| formula | symmetry | system | theory | remark | solute-vacancy binding energy (positive if they attract) [eV] |
|---|---|---|---|---|---|
| nickel monoaluminide | No. 221 | vacancy-mediated tungsten diffusion, substituting for Al, as a complex with a vacant Al site | r²SCAN | not checked against measurements | 0.35 |